A C atom (in C12H30HfN3; bonded to 2 H, N and C; one of 6 alike) of the adsorbed product of the step O-H* + Hf(NEt2)4 → O-Hf(NEt2)3* + HNEt2 on hydroxylated α-Al2O3(0001), with 15.3 bridging OH per nm² (coverage 0.73 per nm²) was studied in PBEsol ΔSCF on r²SCAN+rVV10 geometries (remark: its lab check passed, but had no case like this; the product may have lower forms), where its C 1s core-electron binding energy (CEBE) from the adsorbate-free substrate's vacuum level on a scale anchored to one measured line equals 289.20 eV.